First-principles data

We ran PET-OMAD-S (machine-learned potential) on orthorhombic Al6P2AsSb3 [Pmm2] and found that its bulk elastic modulus is 63 GPa. We ran HSE03 on tetragonal BiLi6As [P4/mmm] and found that its theoretical E_gap is 0.8 eV. We ran RPBE on Al5InN4As2 [Cm] (+2.4% uniaxial strain along [001]) and found that its theoretical E_gap is 0.0 eV. When hexagonal WCrN2 [P-6m2] is calculated with r2SCAN+rVV10, the mean density of states in a window of roughly ±0.2 eV centred on E_F is 0.634 states/eV per atom, the avg. Fermi velocity v_F is 2.280 10⁵ m/s, the spin polarization near E_F is 82.76 % and the largest local magnetic moment (spin contribution) is 1.690 μB. When trigonal ZrSiC2 [P3m1] is calculated with DFT-PBE, the theoretical minimum direct energy gap is 0.892 eV. We ran DFT-PBEsol on orthorhombic PdCo2Fe3 [Cmmm] and found that its mean density of states in a window of roughly ±0.2 eV centred on E_F is 1.018 states/eV per atom, its spin polarization near E_F is -73.51 % and its largest local magnetic moment (spin contribution) is 2.897 μB. We ran DFT-HSE06 on MgCd2ZnO4 [P3m1] and found that its theoretical E_gap is 1.5 eV. We ran DFT (LDA) on an atomically thin sheet of Bi2Te2Se and found that its direction-averaged hole mass m_h (harmonic mean) is 0.295 m_e. We ran DFT-PBEsol on tetragonal HfIn2BaO6 [P4/mmm] and found that its effective mass of electrons is 0.44 m_e. When tetragonal SnZnPbSe4 [I-4] is calculated with rev-vdW-DF2 (remark: doubtful: it includes the strain energy of another functional's geometry), the formation energy is -0.4 eV/atom. When moncheite (PtTe2) is calculated with rev-vdW-DF2, the lowest ω_opt(Γ) (< 0 if imaginary) is 107.3 cm⁻¹. We ran DFT-PBEsol on Mn2Co2N [Cmmm] (remark: doubtful) and found that its spin polarization near E_F is 38.03 %.